First-principles data

## FeCo$_{2}$Pt (#8), uniaxial strain ∥ [001]: +1.5%
EAM (force field) results
strain energy: 1.806 meV/atom
applied uniaxial stress (σ > 0 for tension): 3.303 GPa

## CoNiAl (I4mm), +3% uniaxial strain along [110]
SevenNet-l3i5 (machine-learned potential) results
remark: doubtful: it relaxed to a cell whose proportions differ from the given one's by over 8%
strain energy: 4.240 meV/atom
applied uniaxial stress (σ > 0 for tension): 3.651 GPa

## Au2CuSn3 (C2/m), +1.5% biaxial strain in the (001) plane
PET-MAD-S 1.6 (machine-learned potential) results
strain energy: 3.005 meV/atom
half-trace of the in-plane stress tensor (compression negative): 1.475 GPa

## ZnS (#186), uniaxial strain ∥ [0001]: +1.5%
Stillinger-Weber (force field) results
strain energy: 0.854 meV/atom
applied uniaxial stress (σ > 0 for tension): 0.930 GPa

## ScInN$_{2}$ (#166), +2% equibiaxial strain in (10-10), other strain components zero
MACE-MPA-0 (machine-learned potential) results
strain energy: 10.34 meV/atom
half-trace of the in-plane stress tensor (compression negative): 6.444 GPa

## monoclinic ZrO2 (P21/c), +1.6% biaxial strain in the (100) plane, other dimensions held
PET-MAD-S 1.6 (machine-learned potential) results
strain energy: 8.457 meV/atom
half-trace of the in-plane stress tensor (compression negative): 6.938 GPa

## NaLaHfSnO6 (I-4), +1.6% uniaxial strain along [110]
PET-OMAD-S (machine-learned potential) results
strain energy: 2.057 meV/atom
applied uniaxial stress (σ > 0 for tension): 2.972 GPa

## Al$_{5}$P$_{2}$As$_{3}$ (#160), (0001) in-plane biaxial strain of +1%
PET-OMat-S (machine-learned potential) results
strain energy: 2.172 meV/atom
half-trace of the in-plane stress tensor (compression negative): 1.559 GPa

## LaAlTa$_{2}$O$_{8}$ (#5), (100) in-plane biaxial strain of +2%
DFT-PBE results
strain energy: 6.286 meV/atom
half-trace of the in-plane stress tensor (compression negative): 3.933 GPa

## Nb$_{4}$AsP$_{3}$ (#5), uniaxial strain ∥ [010]: +1%
PET-OMAD-S (machine-learned potential) results
strain energy: 0.769 meV/atom
applied uniaxial stress (σ > 0 for tension): 1.536 GPa

## MgZnO$_{2}$ (#166), (0001) in-plane biaxial strain of -2.4%
PET-OMAD-S (machine-learned potential) results
strain energy: 13.50 meV/atom
half-trace of the in-plane stress tensor (compression negative): -9.621 GPa

## BaCaGa2Bi2 (P2/m), +2.4% uniaxial strain along [100]
PET-MAD-S 1.6 (machine-learned potential) results
strain energy: 2.267 meV/atom
applied uniaxial stress (σ > 0 for tension): 0.962 GPa